Calculations on interstitial Os in N3 Ta4 (space group I4/mmm, #139) (vacancy-ordered B1 superstructure) with RPBE on r2SCAN geometries (remark: not checked against measurements) yield a solution energy of Os relative to bulk Os of 6.72 eV.